DFT results

Compound, Symmetry, Theory, Remark, Mixing energy relative to InGaSSe and InGaSTe in the Pmn21 structure [meV per atom]
monoclinic In₂Ga₂S₂TeSe, "Pm, monoclinic", DFT-HSE06, doubtful: it includes the strain energy of another functional's geometry, 7.629